| Formula | Space group | System | Method | Remark | Result |
|---|---|---|---|---|---|
| Ba$_3$CaRu$_2$O$_9$ | P-3m1, No. 164 | - | HSE06 hybrid DFT | - | high-frequency dielectric constant 5.45; refractive index 2.34; optical birefringence 0.065; R (below E$_g$) 0.160; electronic contribution to the polarizability 29.9 Å³ per formula unit |
| Sr$_2$BiGaO$_6$ | I4/m, No. 87 | - | r2SCAN + SOC | The undoped crystal's own electrons and holes change the coefficient by 10 μV/K or more up to 10¹⁹ per cm³ at 900 K, and the second set's often at heavier doping and lower temperature too. Those values hang on the gap, and on giving electrons and holes the same relaxation time. r2SCAN usually makes a gap too narrow. HSE06 gives these bands a gap of 1.80 eV | Seebeck coefficient at zero doping and 600 K with 1/τ(E) ∝ DOS(E) -805 μV/K; Seebeck coefficient at zero doping and 900 K with 1/τ(E) ∝ DOS(E) -525 μV/K |
| SrCu$_3$Mn$_4$O$_{12}$ | Im-3, No. 204 | - | r2SCAN+U | - | per-axis rms displacement of Sr atoms from equilibrium at 0 K 0.034 Å; per-axis rms displacement of Cu atoms from equilibrium at 0 K 0.038 Å; per-axis rms displacement of Mn atoms from equilibrium at 0 K 0.034 Å; per-axis rms displacement of O atoms from equilibrium at 0 K 0.052 Å |
| pseudocubic CdIn$_2$Se$_4$ | - | at 300 kelvin | r2SCAN+rVV10 | - | κ$_L$ along a 4.8 W/m-K; b-axis lattice thermal conductivity 4.8 W/m-K; c-axis phonon thermal conductivity k$_{ph}$ 3.2 W/m-K |
| double perovskite LiSr$_2$ReO$_6$ | I4/m, No. 87 | - | r2SCAN meta-GGA | - | ε$_s$ 21.7 |
| Ba$_3$AlS$_4$Br | Pnma, No. 62 | - | r2SCAN+rVV10 | - | upper limit of the phonon spectrum 517 cm-1; maximum longitudinal phonon frequency at the Gamma point 517 cm-1; average phonon frequency 171 cm-1; Debye temperature from the mean lattice vibrational frequency 328 K; widest phononic band gap 130 cm-1; zero-point energy 31.8 meV atom⁻¹ |
| Y$_2$TeO$_6$ | P321, No. 150 | - | r2SCAN meta-GGA | has imaginary modes; without LO-TO splitting | highest Γ-point phonon frequency 761 cm-1 |
| BaSrCu2Se2F2 | P4mm | electrons | r2SCAN + SOC | - | maximum PF/τ at 300 K with a Seebeck coefficient of at least 100 μV/K in magnitude 4.8 ×10¹⁰ W/(m K² s) |
| In$_3$AsS$_3$ | Cm, No. 8 | - | r2SCAN + SOC | The undoped crystal's own electrons and holes change the coefficient by 10 μV/K or more up to 10¹⁹ per cm³ at 900 K, and the second set's often at heavier doping and lower temperature too. Those values hang on the gap, and on giving electrons and holes the same relaxation time. r2SCAN usually makes a gap too narrow. HSE06 gives these bands a gap of 1.25 eV | intrinsic σ/τ at 600 K 0.0036 ×10¹⁸ per Ω m s; intrinsic σ/τ at 900 K 0.071 ×10¹⁸ per Ω m s |
| TiP-type HfAs | P63/mmc | electrons | HSE06 + SOC | - | absolute Seebeck coefficient S(T = 600 K) at doping level N = 1e+18 cm⁻³ -28 μV/K; absolute Seebeck coefficient S(T = 600 K) at doping level N = 1e+19 cm⁻³ -28 μV/K; absolute Seebeck coefficient S(T = 600 K) at doping level N = 1e+20 cm⁻³ -30 μV/K; absolute Seebeck coefficient S(T = 600 K) at doping level N = 1e+21 cm⁻³ -35 μV/K |
| ZrTi$_2$Ni$_9$ | R-3m, No. 166 | - | r2SCAN + SOC | The undoped crystal's own electrons and holes change the coefficient by 10 μV/K or more up to 10²¹ per cm³ at 300 K, up to 10²¹ at 600 K and up to 10²¹ at 900 K, and the second set's often at heavier doping and lower temperature too. Those values, of which some even have their sign reversed, hang on the overlap, and on giving electrons and holes the same relaxation time. HSE06 gives these bands no gap | Seebeck coefficient at zero doping and 300 K with 1/τ(E) ∝ DOS(E) 71 μV/K; Seebeck coefficient at zero doping and 600 K with 1/τ(E) ∝ DOS(E) 88 μV/K; Seebeck coefficient at zero doping and 900 K with 1/τ(E) ∝ DOS(E) 76 μV/K |
| SrIn$_2$F$_8$ | C2/m, No. 12 | - | r2SCAN meta-GGA | - | formation energy from the elements -3.21 eV atom⁻¹ |
| ErOF | R-3m, No. 166 | at 600 kelvin | r2SCAN meta-GGA | - | frequency at 50% cumulative lattice thermal conductivity 71 cm-1; frequency at 90% cumulative lattice thermal conductivity 220 cm-1 |
| Cu$_2$MgSiSe$_4$ | I-42m, No. 121 | at 300 kelvin | r2SCAN meta-GGA | - | frequency at 50% cumulative lattice thermal conductivity 30 cm-1; frequency at 90% cumulative lattice thermal conductivity 81 cm-1 |
| CaYAgSe3 | P21/m | electrons | HSE06 + SOC | - | highest power factor normalised by the relaxation time at 300 K 3.9 ×10¹⁰ W/(m K² s); highest power factor normalised by the relaxation time at 600 K 11 ×10¹⁰ W/(m K² s); highest power factor normalised by the relaxation time at 900 K 17 ×10¹⁰ W/(m K² s) |
| filled skutterudite ThOs$_4$As$_{12}$ | - | n-type carriers | HSE06 + SOC | - | highest power factor normalised by the relaxation time at 300 K 24 ×10¹⁰ W/(m K² s); highest power factor normalised by the relaxation time at 600 K 44 ×10¹⁰ W/(m K² s); highest power factor normalised by the relaxation time at 900 K 62 ×10¹⁰ W/(m K² s) |
| fresnoite-type Rb$_2$V$_3$O$_8$ | - | - | r2SCAN+U and HSE06 | - | ε$_s$ 7.4 |
| ZrO(SO$_4$) | Pnma, No. 62 | - | r2SCAN meta-GGA | has imaginary modes | high-frequency dielectric constant 2.84; refractive index 1.69; optical birefringence 0.086; R (below E$_g$) 0.065; electronic contribution to the polarizability 10.3 Å³ per formula unit; wavenumber of the highest-lying longitudinal polar phonon 1276 cm-1 |
| FeNbS$_5$ | P2$_1$/m, No. 11 | at 600 kelvin | r2SCAN+rVV10 | - | v$_{median}$ of heat carriers along the axis of largest κ 2.1 km/s; median phonon lifetime (heat-carrying modes, κ$_{max}$ direction) 3.8 ps |
| AgCr(PO$_4$)$_2$ | P-1, No. 2 | at 600 kelvin | r2SCAN+U | - | median phonon mean free path for heat conduction 7.2 nm; median group velocity of heat-carrying phonons 2.8 km/s; median heat-carrier lifetime 3.2 ps |
| InP$_2$S$_6$ | R3, No. 146 | at 600 kelvin | r2SCAN+rVV10 | - | v$_{median}$ of heat carriers along the axis of largest κ 1.9 km/s; median phonon lifetime (heat-carrying modes, κ$_{max}$ direction) 7.2 ps |
| CuBe$_2$GaSe$_4$ | I-42m, No. 121 | - | r2SCAN meta-GGA | - | minimum Be–Se interatomic distance 2.26 Å; minimum Cu–Se interatomic distance 2.38 Å; minimum Ga–Se interatomic distance 2.41 Å |
| CaAg$_2$SiTe$_4$ | I-42m, No. 121 | n-type carriers | HSE06 + SOC | - | absolute Seebeck coefficient S(T = 600 K) at doping level N = 1e+18 cm⁻³ -559 μV/K; absolute Seebeck coefficient S(T = 600 K) at doping level N = 1e+19 cm⁻³ -366 μV/K; absolute Seebeck coefficient S(T = 600 K) at doping level N = 1e+20 cm⁻³ -199 μV/K; absolute Seebeck coefficient S(T = 600 K) at doping level N = 1e+21 cm⁻³ -86 μV/K |
| Sr$_2$PtH$_6$ | Cmce, No. 64 | - | r2SCAN meta-GGA | - | √⟨u_a²⟩ of H at 298 K 0.157 Å; √⟨u_b²⟩ of H at 298 K 0.175 Å; root mean square atomic displacement (H, ∥ c, 298 K) 0.175 Å |